Simulation summary

Ca$_2$(CN$_2$)F$_2$ (P-3m1) by rev-vdW-DF2 -> cell volume per atom 14.1 A^3/atom
(100)-oriented paraelectric SrBi$_2$Ta$_2$O$_9$ surface (I4/mmm) by r²SCAN+rVV10 -> specific surface energy 1.27 J/m²
(0001)-oriented O3-LiCrO$_2$ surface by r²SCAN+U -> specific surface energy 1.15 J/m²
CuMn$_2$O$_5$ (C2/c) by r²SCAN+U -> cell volume per atom 9.8 A^3/atom